DFT results

Compound	Space group	Case	Functional	Remark	Result	experiment
rhombohedral CoCu$_5$Sn$_6$	R$\bar{3}$, rhombohedral	Cu-site Mn (site 1 of 3), 1 in 20	r2SCAN	-	lattice constant a 7.089 Å; lattice constant c 15.15 Å; mean distance from the doped site to its 8 nearest neighbours 2.684 Å; change in volume per atom 0.592 %	-
NaInSeTe	Cc	-	r2SCAN	-	lattice constant a 9.881 Å; lattice constant b 9.923 Å; lattice constant c 7.276 Å	-
monoclinic Mg$_3$MoN$_4$	C2/m, monoclinic	-	r2SCAN	-	lattice constant a 9.078 Å; lattice constant b 7.122 Å; lattice constant c 6.026 Å	-
hexagonal PdNiGe	P$\bar{6}$2m, hexagonal	-	r2SCAN	-	lattice constant a 6.234 Å; lattice constant c 3.574 Å; density 9.843 g/cm³; mean distance to the nearest neighbour 2.419 Å; shortest distance between two atoms 2.369 Å	PdNiGe (PbFCl type, P4/nmm): density 9.74 g/cm³ (X-ray density, X-ray diffraction)
orthorhombic WMoS$_2$Se$_2$	Pmc2$_1$, orthorhombic	-	r2SCAN+D3(BJ)	-	lattice constant a 3.234 Å; lattice constant b 5.593 Å; lattice constant c 12.84 Å; density 7.176 g/cm³; mean distance to the nearest neighbour 2.441 Å; mean spacing of the layers 6.419 Å	-
Ruddlesden–Popper Sr$_3$Ti$_2$O$_7$	I4/mmm, tetragonal	Sr-site Ir (9-fold site), 1 in 12	HSE06	-	lattice constant a 3.900 Å; lattice constant c 20.26 Å; change in volume per atom 0.237 %	-
orthorhombic Hf$_2$MoPtSi$_2$	Pmn2$_1$, orthorhombic	Hf-site Zr (9-fold site), 1 in 8	r2SCAN	doubtful: the cells may differ in a second way, such as a distortion that only some of them made, so their differences needn't come from the stated change	lattice constant a 3.764 Å; lattice constant b 6.711 Å; lattice constant c 7.791 Å; mean distance from the doped site to its 9 nearest neighbours 2.903 Å	-
Sr2ZnAl3	Cm	Ca substituting for Sr (site 2 of 2), 1 in 8	r2SCAN	-	lattice constant a 11.10 Å; lattice constant b 4.693 Å; lattice constant c 7.819 Å; mean distance from the doped site to its 16 nearest neighbours 3.503 Å; change in volume per atom -1.325 %	-